DFT results

r2SCAN+rVV10 gives the reaction Si-C + HCl → Si-Cl + H-C of one molecule with one Si-C bond in amorphous SiOCN (hydrogen content 11 at.%, cell composition Si40O40N18C10H14) (in the reacted structure, from one site chosen for its low-lying saddle point, scissile bond 1.98 Å, target Si with a first shell of 3 O and 1 C, leaving C with 2 H and 2 Si at 101°, 102° and 140° to the scissile bond) (remark: the glass is a bond-switching model) a Bader charge of the attacked Si of 3.19 e, a Bader charge of the leaving C of -0.74 e, a Bader charge of the molecule's Cl of -0.76 e and a Bader charge of the transferred H of 0.00 e.